Calculated properties

* germanane (germanium monohydride) (space group P-3m1), nanosheet, 3-layer: MS2 CBM depth below vacuum 3.5 eV
* BiCdClS2 (space group Pnma): DFT (PBEsol) ΔHf -0.7 eV/atom